thermal ALD of TiN on N/Ti-terminated TiN(100) from Ti(CH3)2Cp2, then NH3, then H2 (doses: 10 Pa for 2 s then 100 Pa for 10 s then 100 Pa for 10 s, with 5 s purges) was studied in a mean-field microkinetic model on r2SCAN+rVV10//rev-vdW-DF2 (worse than guessing on published processes) (remark: this model missed its lab check; the model lacks some of a nitride's states, so a lack of growth may be false; the model has no sink for the precursor's carbon, so any that stays limits growth; self-limited growth), where its net number of N atoms deposited per unit area per cycle at 400 °C equals 2.0 atoms/nm² and its net number of Ti atoms deposited per unit area per cycle at 400 °C equals 2.0 atoms/nm².